Computed values

- SrCaMg₆ (space group Amm2): r²SCAN reflectivity for light of wavelength 450 nm 73 %, reflectivity for light of wavelength 550 nm 80 %, reflectivity for light of wavelength 633 nm 82 %, reflectivity for light of wavelength 650 nm 82 %
- Pd₆Au₂BP (space group R3̄): r²SCAN reflectivity for light of wavelength 450 nm 52 %, reflectivity for light of wavelength 550 nm 54 %, reflectivity for light of wavelength 633 nm 55 %, reflectivity for light of wavelength 650 nm 55 %
- Sc₃CS₂ (space group C2/m): r²SCAN reflectivity for light of wavelength 450 nm 32 %, reflectivity for light of wavelength 550 nm 30 %, reflectivity for light of wavelength 633 nm 20 %, reflectivity for light of wavelength 650 nm 19 %
- samarium ditelluride (space group P4/nmm): r2SCAN+rVV10 reflectivity for light of wavelength 450 nm 37 %, reflectivity for light of wavelength 550 nm 26 %, reflectivity for light of wavelength 633 nm 28 %, reflectivity for light of wavelength 650 nm 29 %
- ScMo (space group Imma): r²SCAN reflectivity for light of wavelength 450 nm 56 %, reflectivity for light of wavelength 550 nm 52 %, reflectivity for light of wavelength 633 nm 52 %, reflectivity for light of wavelength 650 nm 52 %
- BaMg₄Ag₂ (space group P4₂/mnm): r²SCAN reflectivity for light of wavelength 450 nm 73 %, reflectivity for light of wavelength 550 nm 73 %, reflectivity for light of wavelength 633 nm 69 %, reflectivity for light of wavelength 650 nm 69 %
- Sr₂Cu₃AuGa₄ (space group P4̄m2): r²SCAN reflectivity for light of wavelength 450 nm 64 %, reflectivity for light of wavelength 550 nm 72 %, reflectivity for light of wavelength 633 nm 75 %, reflectivity for light of wavelength 650 nm 75 %
- Pt₈Ga₂Sb (space group C2/m): r²SCAN reflectivity for light of wavelength 450 nm 51 %, reflectivity for light of wavelength 550 nm 55 %, reflectivity for light of wavelength 633 nm 58 %, reflectivity for light of wavelength 650 nm 59 %
- Li₅Tl₂ (space group R3̄m): r²SCAN reflectivity for light of wavelength 450 nm 34 %, reflectivity for light of wavelength 550 nm 60 %, reflectivity for light of wavelength 633 nm 70 %, reflectivity for light of wavelength 650 nm 71 %
- MgIn₁₅Bi₄ (space group P4/mmm): r2SCAN+rVV10 reflectivity for light of wavelength 450 nm 80 %, reflectivity for light of wavelength 550 nm 81 %, reflectivity for light of wavelength 633 nm 82 %, reflectivity for light of wavelength 650 nm 82 %
- Pt₂AuIn₂ (space group P4/mbm): r²SCAN reflectivity for light of wavelength 450 nm 54 %, reflectivity for light of wavelength 550 nm 62 %, reflectivity for light of wavelength 633 nm 61 %, reflectivity for light of wavelength 650 nm 62 %
- La₂Ag₅Al₃ (space group P4̄m2): r²SCAN reflectivity for light of wavelength 450 nm 48 %, reflectivity for light of wavelength 550 nm 59 %, reflectivity for light of wavelength 633 nm 67 %, reflectivity for light of wavelength 650 nm 67 %